Calculated properties

* tetragonal Cu₂SiO₄ in I4₁/amd, no. 141, -1.5% [001] uniaxial strain: PBEsol (remark: doubtful) D(E) averaged from about 0.4 eV below to about 0.4 eV above E_F 0.272 states/eV per atom, longitudinal stress in uniaxial tension (+) or compression (−) -0.561 GPa
* monoclinic ZrNbRu₂Si₂ in Pm, no. 6: PBEsol D(E) averaged from about 0.4 eV below to about 0.4 eV above E_F 0.642 states/eV per atom